According to DFT (PBE), CdZn$_{7}$Te$_{8}$ [R3m, rhombohedral] has an orientationally averaged effective hole mass (harmonic average) of 0.282 m_e.
At the DFT (PBEsol) level, Al$_{2}$GeSiO$_{7}$ [Cm, monoclinic] (remark: doubtful) shows an orientationally averaged effective hole mass (harmonic average) of 1.862 m_e.
At the DFT (PBEsol) level, Na$_{2}$TiO$_{3}$ [C2/c, monoclinic] (remark: doubtful) shows an orientationally averaged effective hole mass (harmonic average) of 1.437 m_e.
According to DFT (r2SCAN), CaO$_{2}$ [I4/mmm, tetragonal] (remark: doubtful) has an orientationally averaged effective hole mass (harmonic average) of 1.916 m_e.
At the GFN1-xTB (tight binding) level, Ge$_{3}$Si$_{13}$ [Cm, monoclinic] (+2% strain along [100], no Poisson relaxation) shows an orientationally averaged effective hole mass (harmonic average) of 0.258 m_e, an E$_{strain}$ of 4.162 meV per atom and a longitudinal stress in uniaxial tension (+) or compression (−) of 2.914 GPa.
According to DFT (LDA), MnCl$_{2}$ [C2/m, monoclinic] (-1% biaxial strain parallel to (001)) (remark: doubtful) has an orientationally averaged effective hole mass (harmonic average) of 1.492 m_e.
According to optB88-vdW, W$_{3}$MoSe$_{4}$Te$_{4}$ [Cm, monoclinic] has an orientationally averaged effective hole mass (harmonic average) of 1.177 m_e.
At the DFT (r2SCAN) level, SiO$_{2}$ [Pccn, orthorhombic] (+1% biaxial strain parallel to (100)) (remark: doubtful) shows an orientationally averaged effective hole mass (harmonic average) of 2.412 m_e.
At the DFT (PBE) level, CuGaW$_{2}$O$_{8}$ [P2, monoclinic] (-4.5% biaxial (001) strain at constant perpendicular cell length) (remark: doubtful) shows an orientationally averaged effective hole mass (harmonic average) of 2.433 m_e.
According to DFT (LDA), GaAl$_{2}$NP$_{2}$ [Imm2, orthorhombic] has an orientationally averaged effective hole mass (harmonic average) of 0.522 m_e.
At the DFT (r2SCAN) level, BaS2 [C2/c] (+6.75% shear strain between [100] and [010]) (remark: doubtful) shows an orientationally averaged effective hole mass (harmonic average) of 1.455 m_e.
At the PBE+D3(BJ) level, InGaSe$_{2}$ [R3m, rhombohedral] shows an orientationally averaged effective hole mass (harmonic average) of 0.119 m_e, a Voigt–Reuss–Hill shear modulus of 16.94 GPa, a Young's modulus E in the Hill approximation of 42.53 GPa, a single-crystal elastic constant C11 of 75.71 GPa and a single-crystal elastic constant C12 of 21.60 GPa.
At the PBEsol+D3(BJ) level, rock-salt SrS [Fm$\bar{3}$m, cubic] (+2% uniaxial strain parallel to [001]) shows an orientationally averaged effective hole mass (harmonic average) of 0.492 m_e, an E$_{strain}$ of 4.063 meV per atom and a longitudinal stress in uniaxial tension (+) or compression (−) of 2.434 GPa.
According to optB88-vdW, BiSc$_{3}$Se$_{2}$Te$_{4}$ [R3m, rhombohedral] has an orientationally averaged effective hole mass (harmonic average) of 0.693 m_e.
At the DFT (LDA) level, a sheet of AlSe shows an orientationally averaged effective hole mass (harmonic average) of 0.728 m_e.
At the DFT (PBE) level, Na$_{4}$PtPdF$_{12}$ [R$\bar{3}$m, rhombohedral] (remark: doubtful) shows an orientationally averaged effective hole mass (harmonic average) of 7.468 m_e.